First-principles data

compound & case & functional & remark & Fermi level above the amorphous Al$_{2}$O$_{3}$ VBM at which charge states +1 and 0 have equal formation energy [eV] \\
\hline
O vacancy in the vicinity of the a-SiO$_{2}$/a-Al$_{2}$O$_{3}$ interface & at a depth of 5.2 Å in amorphous Al$_{2}$O$_{3}$ from interface 1 & HSE06 & one site in one model; a metastable level; includes a wider rearrangement of the stack; the carrier is trapped on other atoms nearby; this method missed its lab check & 4.12 \\